Calculated properties

wurtzite gallium(III) nitride, Sn on the Ga site complexed with Fe on the Ga site, M_tot = 5 μ_B at q = +1, M_tot = 4 μ_B at q = 0, metastable state at q = 0 | HSE (remark: such values missed their lab check) | relaxation energy in charge state +1, from the equilibrium geometry of charge state 0 0.55 eV | Huang-Rhys parameter for charge state +1, from the relaxed geometry of charge state 0 7.9 | effective vibrational quantum ħΩ at charge +1 along the generalized coordinate Q between charge states +1 and 0 64 meV | relaxation energy in charge state 0, from the equilibrium geometry of charge state +1 0.53 eV | Huang-Rhys parameter for charge state 0, from the relaxed geometry of charge state +1 7.9 | effective vibrational quantum ħΩ at charge 0 along the generalized coordinate Q between charge states +1 and 0 60 meV
aqueous [CrF3(H2O)2]⁻, square pyramidal, quintet | ωB97M-V/SMD//B3LYP-D4 with no outer waters | lowest Cr–F bond order (Wiberg) 0.34 | largest WBI among the Cr–F bonds 0.36 | smallest Cr–O(water) Wiberg bond index (WBI) 0.08 | Cr–H₂O Wiberg bond order (highest value) 0.21
thermal atomic layer deposition of W on W(110) using WOCl4, HI and H2, pulsed in that order, doses: 10 Pa for 2 s then 100 Pa for 10 s then 100 Pa for 10 s, with 5 s purges | a mean-field microkinetic model on RPBE//rev-vdW-DF2 (worse than guessing on published processes) (remark: this model missed its lab check) | low-temperature edge of the ALD window for temperatures scanned from 50 to 400 °C 325 °C | top of the ALD temperature window over a 50 to 400 °C sweep 375 °C
c-silicon, substitutional Pt impurity complexed with a substitutional Bi impurity, charge state +1 | r²SCAN (remark: such values missed their lab check; the ground state's spin is unsure; one k-point can split like atoms by about 0.3 eV; the frozen core may make Si's shifts 10 to 20% too large) | initial-state Si 2p BE shift vs. the perfect crystal (avg. of 2 atoms, 2.9 Å from defect center) 0.62 eV | initial-state Si 2p BE shift vs. pristine bulk (one atom at 3.2 Å from the defect center, lower-valued of 2 distinct environments there) 0.03 eV | initial-state Si 2p core-level binding energy shift relative to the pristine crystal, averaged over 2 atoms at 3.2 Å from the defect center (higher value of 2 inequivalent site types at that distance) 0.52 eV | initial-state ΔBE(Si 2p) vs. defect-free crystal (single atom at r = 3.4 Å from defect center) 0.38 eV | initial-state Si 2p BE shift vs. the perfect crystal (avg. of 5 atoms, 4.0 Å from defect center) 0.32 eV | initial-state Si 2p BE shift vs. the perfect crystal (avg. of 2 atoms, 4.1 Å from defect center) 0.28 eV
amorphous In-Ga oxide (In:Ga = 1:1), Ga atom (neighbours O at 1.86, 1.90, 1.99 and 2.11 Å; nearest metal Ga at 2.92 Å; 1.92 Å from the defect) with the most spin in its sphere at an O vacancy with one H 3.1 Å away (charge 0; as H on metal; the missing O was bonded to 1 In and 2 Ga; the metals nearest to the vacant site are Ga at 1.9 Å, Ga at 2.2 Å, In at 2.2 Å, Ga at 2.6 Å and Ga at 3.5 Å) | r²SCAN (remark: a learned potential made the glass; it may ionize in a larger cell; this form is never the stable one in HSE06) | atomic s spin population ρs in the PAW sphere 0.097 electrons | p-orbital spin population in the atom's PAW sphere 0.088 electrons | d-projected spin population within the atomic PAW sphere 0.004 electrons
monoclinic gallium(III) oxide, Ca on the Ga site, 4i lattice site, nearest-neighbour shell of 6 O atoms, mean separation 2.00 Å | DD-RSH-CAM | magnitude of the Ca displacement from its lattice site for defect charge +1 0.08 Å
the reaction Ni(PF3)4(g) + 1/2 [AlI3]2(g) + 3/2 H2(g) → NiAl(s) + 4 PF3(g) + 3 HI(g) | optB88-vdW//rev-vdW-DF2 (remark: this method missed its lab check, putting depositions too far uphill) | Gibbs free energy of reaction at 300 °C and 1 bar partial pressure of each gas 0.04 eV | Gibbs free energy of reaction at 400 °C and 1 bar partial pressure of each gas -0.58 eV
Zr_Se in free-standing monolayer 2H-WSe2 | dielectric-dependent range-separated hybrid r2SCAN (remark: a charge is only barely stable; such values missed their lab check) | trap level Et − Ev (0/-) 2.57 eV | trap depth Ec − Et (0/-) 0.01 eV | ε(0/-1) − E_vac -3.20 eV
gas-phase ion-pair formation e⁻ + Ni(OH)(iPr-amd) → Ni(iPr-amd)⁺ + OH⁻ + e⁻, iPr-amd: N,N'-diisopropylacetamidinato | PBE0-D3(BJ)//ωB97X-D3(BJ) (remark: not checked against measurements) | 0 K thermochemical limit for the reaction 8.39 eV
amorphous In-Ga-Zn-O (In:Ga:Zn = 5:1:3), metal with a share of the trapped electrons at interstitial H (charge -1; with two electrons trapped on metals) | LAK ΔSCF on r2SCAN geometries (remark: not checked against measurements; a learned potential made the glass; most sites may ionize in a larger cell; most sites include a lasting rearrangement of the glass; most sites are probably less stable than at charge +1) | 1σ of the Zn 2p CLS (N = 7 sites with Zn as that atom) 0.11 eV
FSG (SiOF) with 7 at.% F (modeled as Si36F8O68), reaction Si-O + HBr → Si-Br + H-O of one molecule with one Si-O bond, at one typical 1.62 Å bond of the attacked SiO4 unit, leaving O shared by 2 Si with a bond angle of 150°, product-state values | r2SCAN+rVV10 (remark: the glass is a bond-switching model) | Si(attacked)–O(leaving) distance 3.21 Å | interatomic distance from the attacked Si center to the Br of the reacting molecule 2.20 Å | distance between the attacking molecule's bromine and the transferring hydrogen 3.75 Å | internuclear distance r from the migrating H to the leaving-group O 0.97 Å
AlN(10-10) with all Al on-top sites singly occupied by NH2 and all N on-top sites by H, band of the symmetric N-H stretch of hydrogen-bonded NH2 bonded to Al (2 modes per cell) at the reacting site after the step N-H* + N-Hf(NH2)3* → (N)2Hf(NH2)2* + NH3 (earlier: HfCl4 binds at N-H and loses Cl as HCl, then NH3 replaces the grafted group's Cl with NH2, releasing HCl (three times)), in-plane cell area of 0.9 nm² | rev-vdW-DF2 (remark: the product may have lower forms) | mean harmonic wavenumber weighted by IR intensity 3338 1/cm
amorphous InGaZnO4 with 6.9 OH/nm², band of the bend of OH bonded to Ga and In (the highest in wavenumber of 4 such; one mode per cell) at the reacting site before the step O-H* + O-AlCl2* → (O)2AlCl* + HCl (earlier: AlCl3 monomer binds at O-H and loses Cl as HCl), in-plane cell area of 1.2 nm² | r2SCAN+rVV10 (remark: such values missed their lab check in r2SCAN+rVV10; one small patch, and a learned potential made the glass; other bonds also changed, which the equation doesn't show) | vibrational frequency in the harmonic approximation 1089 1/cm | vibrational wavenumber in the harmonic approximation with hydrogen exchanged for deuterium 802 1/cm
hydroxylated hexagonal La2O3(0001) (10.0 OH/nm²), C atom (bonded to H and 2 C; one of 3 alike) of intact adsorbed pyridine, adsorbed at a surface density of 0.83 × 10¹⁴ per cm² | r2SCAN on r2SCAN+rVV10 geometries (remark: one of several forms of this termination; the surface is metastable, as it has a lower form) | Bader atomic charge q(C) in the electronic ground state 0.02 e | peak-to-peak variation of the initial-state carbon 1s shift among like atoms 0.33 eV
initially bare monoclinic ZrO2(-111), then modified (O replaced by 2 F: 6.8 per nm²), recoil ejection of ZrF from the surface, kick along the outward normal to the group ZrF as a whole with ligands that it shared with its neighbours, which has 4 Zr-O, 3 Zr-F and 1 F-Zr bonds to the surface and whose Zr lies 2.95 Å below the highest atom, 1.33 nm² cell at 0 K | r2SCAN+rVV10 on r2SCAN geometries (remark: not checked against measurements) | energy to remove a neutral ZrF fragment to infinity without any relaxation 20.35 eV
Cl adatom on single-layer 1T-ZrS2 | transition-state theory on HSE06//r2SCAN+rVV10 (remark: the same calculation in r2SCAN+rVV10 missed its lab check on barriers; the prefactor is assumed, and may be tenfold off) | k_hop per path along the easiest direction (T = 25 °C) 1.1e+09 s⁻¹ | k_hop per path along the easiest direction (T = 100 °C) 7.8e+09 s⁻¹ | k_hop per path along the easiest direction (T = 250 °C) 7.9e+10 s⁻¹ | k_hop per path along the easiest direction (T = 400 °C) 3.1e+11 s⁻¹
amorphous SiC:H with a hydrogen content of 42 at.% (simulation cell Si40C44H60), reaction Si-CH3 + HBr → Si-Br + CH4 of one molecule with one Si-CH3 bond, site picked for a low product: 1.89 Å bond, attacked Si coordinated by 4 C, leaving C coordinated by 3 H and 1 Si at 104°, 109°, 122° to the bond | rev-vdW-DF2 on r2SCAN+rVV10 geometries (remark: barely checked against measurements; the glass is a bond-switching model; probably about 0.2 eV too low, to judge by coupled cluster on molecules; the highest of 2 saddles; a higher saddle may lie on the way) | energy of the transition state with respect to the separated reactants (free molecule and glass) 1.61 eV | activation energy relative to the molecule's lowest-energy state next to the bond 1.88 eV
gaseous TiCl4, name: titanium tetrachloride | G0W0@ωB97X-D3(BJ)//ωB97X-D3(BJ) (remark: not checked against measurements) | binding energy of occupied level 7 counted down from the HOMO, degenerate levels counted once 25.8 eV
wurtzite AlN with Mg on 8.33% of the cation sites and Si on 8.33% of the cation sites, (0001) film at +1% biaxial strain, one quasi-random Al40Mg4Si4N48 cell, uniform polarization reversal through the layered hexagonal structure | r2SCAN+rVV10 | average anion displacement relative to the cations 1.144 Å | Z* of an anion averaged over its travel -3.01 e
gaseous Cu(CH3C(O)CHC(CH2)O)(P(CH3)3) | ωB97X-D3(BJ) | dipole moment μ 3.60 D
a-GaZnO (Ga:Zn = 1:2), O atom (bonded to 2 Ga and 1 Zn; 3.82 Å from the defect) at interstitial H (charge +1; as a hydroxyl; nearest metals Ga at 2.4 Å, Zn at 2.5 Å, Zn at 2.5 Å, Zn at 2.7 Å and Zn at 2.7 Å) | r²SCAN (remark: not checked against measurements; a learned potential made the glass; includes a lasting rearrangement of the glass; without the cell's charged background, about 0.2 eV higher per unit of positive charge; with the core hole its sign may differ) | O 1s XPS binding energy shift (initial-state approximation) referenced to the mean of all O sites in the defect-free film -0.11 eV | initial-state O 1s core-level shift (CLS) from the same atom's binding energy in the pristine structure -0.03 eV
hydrogen loss from adsorbed SiH3Br (SiH3Br* → SiH2Br* + H*) on the Mo/Si-terminated (110) slab of tetragonal MoSi2 | optB88-vdW//rev-vdW-DF2 (remark: not checked against measurements) | reaction energy for separately adsorbed reactants and products 0.07 eV
bare α-quartz SiO2(0001) reconstructed with surface Si-O-Si bridges, gain peak (mostly the antisymmetric C-H stretch of CH3 bonded to N; the higher in wavenumber of 2 such) in the infrared difference spectrum (after less before, reacting groups only, field normal to the surface, 20 cm-1 line width) of the step SiMe3(NMe2) → SiMe3* + NMe2*, in-plane cell area of 1.4 nm² | r2SCAN+rVV10 (remark: not checked against measurements; the product may have lower forms) | infrared intensity per cell of a single line as high as the gain peak 1.2 km/mol
the gas-phase protolysis Pt(CH3)Cp(OH)2 + H2O → PtCp(OH)3 + CH4 | transition-state theory with Eckart tunneling on ωB97M-V//ωB97X-D3(BJ) (remark: this method missed its lab check on rates) | log10 P_rxn (per collision, T = 100 °C, high-pressure limit) -32.7 | log10 P_rxn (per collision, T = 200 °C, high-pressure limit) -26.9 | log10 P_rxn (per collision, T = 300 °C, high-pressure limit) -23.1 | log10 P_rxn (per collision, T = 400 °C, high-pressure limit) -20.4
H atom in an interstitial position near the boundary between orthorhombic Hf0.5Zr0.5O2(100) and amorphous SiO2, 6.4 Å into the amorphous SiO2 from interface 1, bonded to 1 O at charge +1, bonded to 1 Si at charge -1, Fermi level at the VBM of orthorhombic Hf0.5Zr0.5O2, against H2 molecules | HISS (remark: one site in one model; its depth differs with its charge; not checked against measurements) | defect formation energy in charge state -1 6.95 eV
gaseous GeCl3(OH), name: trichloro(hydroxy)germane | G0W0@ωB97X-D3(BJ)//ωB97X-D3(BJ) | binding energy of occupied level 1 counted down from the HOMO, degenerate levels counted once 12.3 eV | binding energy of occupied level 2 counted down from the HOMO, degenerate levels counted once 12.3 eV | binding energy of occupied level 3 counted down from the HOMO, degenerate levels counted once 12.7 eV | binding energy of occupied level 4 counted down from the HOMO, degenerate levels counted once 12.9 eV | binding energy of occupied level 5 counted down from the HOMO, degenerate levels counted once 13.1 eV | binding energy of occupied level 6 counted down from the HOMO, degenerate levels counted once 14.1 eV
the reaction Ir(hfac)(CO)2* → Ir(CF3C(O)CC(CF3)O)(CO)2* + H* on Ir(211) precovered with 4.4 Al per nm², 1.82 nm² cell, hfac: hexafluoroacetylacetonate | optB88-vdW//rev-vdW-DF2 (remark: the same calculation in rev-vdW-DF2 missed its lab check on clean surfaces' barriers; the barrier may be too high, as the path starts above the reactants' lowest state) | transition-state level on the energy profile, with the gas-phase reactant as zero -4.06 eV
a shorted capacitor of tetragonal (P4mm) PbZr0.5Ti0.5O3 (001) between Ir(001) electrodes, 16 cation planes thick, ending in (Zr,Ti)O2 below and PbO above, ordered alloy, fcc Ir strained to fit the film, abrupt single-domain model, at the bottom electrode | LDA on r2SCAN+rVV10 geometries (remark: the same calculation in r2SCAN+rVV10 missed its lab check; a band edge is near the Fermi level in r2SCAN+rVV10, so carriers may spill into the film; includes any change in the interface's bonding) | Φn(P away from electrode) − Φn(P toward electrode) 0.87 eV
second transition state in the aqueous oxidation of the Si-H bond of Si(SiH3)2(OH)-H (a cluster model of silicon) by H2O2 with HCl, 3 further explicit waters, etchant at 1 mol/L, its parts already together, multistep oxidation; at this point: H transfer | B3LYP-D4/C-PCM | d(Si–H) for the bond to the leaving group 1.475 Å | unsigned wavenumber of the imaginary mode 272 1/cm
gaseous CF2, name: difluorocarbene | binary-encounter-Bethe (BEB) theory on G0W0 levels//ωB97X-D3(BJ) (remark: this method missed its lab check) | peak electron-impact TICS 3.93 Å²
bare Mo(110), band of the antisymmetric deformation of CH3 bonded to N (the higher in wavenumber of 2 such; 2 modes per cell) at the reacting site before the step NMe2* + H* → HNMe2 (earlier: HNMe2 dissociates at a bond to H), 1.1 nm² cell | rev-vdW-DF2 (remark: not checked against measurements) | out-of-plane IR intensity per cell 6.7 km/mol
C diffusion along the Σ5 (210)[001] symmetric tilt grain boundary in fcc Ag | r²SCAN (remark: this method missed its lab check) | segregation energy relative to the most stable site in bulk Ag (negative = favourable) -0.34 eV